[MACE-MPA-0 (machine-learned potential)] Sn₂TeSSe₂, nanosheet, +1.5% in-plane biaxial strain: strain energy Es = 3.950 meV per atom, avg. in-plane σ2D (tension > 0) = 0.929 N/m